Computed values

r2SCAN run on Ba₃Sc₂O₅F₂ [I4/mmm, no. 139], T = 300 K finished: lattice thermal conductivity = 3.6 W/(m K), isotopically pure lattice thermal conductivity = 3.6 W/(m K), lattice thermal conductivity in 100 nm grains = 2.7 W/(m K), lattice thermal diffusivity = 1.6 mm²/s, isochoric heat capacity = 2.23 MJ/(m³ K), heat capacity weighted anharmonic linewidth percent of frequency = 3.4
r²SCAN+rVV10 run on Ba₂AuP [Fm3̄m, no. 225], T = 300 K finished: median free path (heat carriers) = 5.3 nm, median speed (heat carriers) = 1.4 km/s, median lifetime (heat carriers) = 4.3 ps
r²SCAN with spin–orbit coupling run on BaAg₂GeS₄ [I4̄2m, no. 121] finished: undoped carriers of each sign (600 K) = 7.3e+14 per cm³, undoped carriers of each sign (900 K) = 4.2e+16 per cm³
r2SCAN run on Al₂SiSe [I4̄2d, no. 122] finished: mean longitudinal polar phonon = 41 meV
r2SCAN run on half-Heusler ScNiBi [F4̄3m, no. 216], T = 300 K finished: frequency below which heat is carried (50%) = 61 cm-1, frequency below which heat is carried (90%) = 98 cm-1
r2SCAN run on MgCdS₂ [R3̄m, no. 166] finished: rms displacement at 298 K (Mg, c) = 0.101 Å, rms displacement at 298 K (Mg, perpendicular to c) = 0.101 Å, rms displacement at 298 K (Cd, c) = 0.098 Å, rms displacement at 298 K (Cd, perpendicular to c) = 0.099 Å, rms displacement at 298 K (S, c) = 0.091 Å, rms displacement at 298 K (S, perpendicular to c) = 0.091 Å
r²SCAN+U and HSE06 run on Sr₆Mn₅O₁₅ [R32, no. 155] finished: highest polar longitudinal frequency = 726 cm-1
r²SCAN+rVV10 run on CuInSe2 [P3m1], at 300 K finished: median free path (heat carriers) = 56 nm, median speed (heat carriers) = 1.7 km/s, median lifetime (heat carriers) = 33 ps